DFT results

| Formula | Case | Theory | Result |
|---|---|---|---|
| the third transition state in the aqueous cleavage of the Si-N bond of Si(NH2)(OH)2-N(SiH3)2 (a cluster model of silicon nitride) by HF2⁻ with NH4⁺ | 3 further explicit waters, etchant at 1 mol/L, its parts already together, associative path; at this point: H transfer | B3LYP-D4/C-PCM | Si(central)–N(leaving) bond length 1.926 angstrom; abs(ν_imag) 1130 1/cm |
| third intermediate, H2F3⁻(aq) cleavage of Si-N in Si(CH3)2(NH2)-NHSiH3 (cluster model of SiCN) | 3 further explicit waters, etchant at 1 mol/L, associative path; at this point: adduct | B3LYP-D4/C-PCM | Si(central)–N(leaving) bond length 2.140 angstrom |